Simulation summary

When Li₂YZr (Fm-3m) is calculated with DFT (PBEsol) (remark: without LO-TO splitting), the ω_max(Γ) is 363 1/cm.